Calculated properties

Sc4Zn3CdSn4 in Imm2 / r2SCAN (remark: doubtful: the cell and its end members may not have kept one structure) / excess enthalpy over a mechanical mixture of P63/mmc ScZnSn and P63/mmc ScCdSn 9.309 meV per atom